DFT results

bare Rh(111), surface Rh atom (bonded to H and 9 Rh, and to Si of the adsorbate; 0.1 Å above the adsorbate-free surface's top heavy atom; one of 2 alike) beside reacted SiH3 (split into SiH (on Rh) and 2 × H (on Rh)), coverage 1.01 per nm² by r²SCAN+rVV10 (remark: other products may be lower) -> d(Rh–H) 1.79 angstrom, shortest Rh-Rh bond distance 2.68 angstrom, max. Rh-Rh bond distance 2.79 angstrom, surface–adsorbate Rh–Si bond length 2.28 angstrom